The (111) surface of Cu3Zn (space group Pm-3m) (ending in Cu3Zn over Cu3Zn) was studied in r²SCAN, where its direction-averaged surface stress (tensile positive) equals 2.3 N/m.